First-principles data

Within rev-vdW-DF2, the band of the torsion of OH bonded to Si (mixed with the C-O stretch of O bonded to Al and C; Al-O stretch of O bonded to Al and C; the higher in wavenumber of 2 such; one mode per cell) at the reacting site after the step O-SiMe3* + AlMe2(OiPr) → O-AlMe(OiPr)* + SiMe4 (earlier: SiMe3(NMe2) binds at O-H and loses NMe2 as HNMe2) on α-cristobalite SiO2(101) slab bearing 4.9 single silanols (≡Si-OH) per square nanometer of surface (1.6 nm² cell) (remark: such values missed their lab check in r2SCAN+rVV10; the product may have lower forms) is found to have a vibrational frequency in the harmonic approximation of 1022 cm^-1.